DFT results

crystal & space group & method & formation energy [eV/atom] \\
\hline
Zn₂RbAs₂H & P3m1 & r2SCAN meta-GGA & -0.35 \\
PdBaP₂ & Cmcm & r²SCAN+rVV10 & -0.99 \\